First-principles data

Compound, Symmetry, Case, experimental value, Method, Remark, Heat of formation [eV atom⁻¹]
YAlCO, P6₃mc, -, -, GGA-PBEsol, -, -1.71
Mg2Mn2S3Se, R-3m, -, -, r²SCAN, not the ground state, -1.32
ScCr₂AlO₆, R3, -, -, WC, doubtful: it includes the strain energy of another functional's geometry, -2.83
Ir₂InB, Cmcm, -, -, MS1, doubtful: it includes the strain energy of another functional's geometry, -0.10
HfSb₂, Pnma, -, -, GGA-PBEsol, -, -0.47
TiMo₃SSe₇, Pm, -, -, rev-vdW-DF2, -, -0.78
Ir₃Rh₃Pt₂Al₈, Fmm2, "ordering with Fmm2 symmetry, 57% of pairs unlike", -, MS1, doubtful: it includes the strain energy of another functional's geometry, -1.09
UNi₅Al₂, I4/mmm, -, -, r2SCAN-L, doubtful: it includes the strain energy of another functional's geometry, -0.40
PdPt₂BiTe, P2₁/m, -, -, WC, doubtful: it includes the strain energy of another functional's geometry, -0.17
Ti₂CrCN₂, Fmm2, -, -, PET-OMat-S (machine-learned potential), -, -1.06
AgZnAlSe₃, Cc, -, -, HSE, -, -0.78
AlPSSe3, P1, -, -, PBEsol+D3(BJ), doubtful: it includes the strain energy of another functional's geometry, -0.36
VIrCoGe, P4mm, -, -, DFT-LDA, -, -0.18
alpha-Bi₂SeO₅, -, -, "formation enthalpy = -902.5 kJ/mol (polycrystal, 298.15 K, solution calorimetry)", GGA-PBEsol, doubtful: it includes the strain energy of another functional's geometry, -0.97
URu₃B₂, P6/mmm, -, -, r²SCAN, -, -0.53
CsCl-type ScAs, Pm-3m, -, ScAs (Fm-3m): formation enthalpy = -1.39 eV/atom (298 K), mBEEF, -, -0.93